Simulation summary

DFT-r2SCAN predicts that a Zn atom (bonded to 4 O; 3.74 Å from the defect) at an O vacancy (charge 0; the missing O was bonded to 1 In, 1 Ga and 1 Zn; nearest metals In at 1.4 Å, Ga at 1.4 Å, Zn at 2.6 Å, Zn at 3.4 Å and Zn at 3.5 Å) in a-InGaZnO4 (low density, 5.24 g/cc) (remark: not checked against measurements; a learned potential made the glass; with the core hole its sign may differ) has an initial-state zinc 1s core-electron binding energy minus its mean value in the film without defects of 0.18 eV and an initial-state contribution to the Zn 1s binding energy shift, referenced to the same atom with no defect present of -0.06 eV.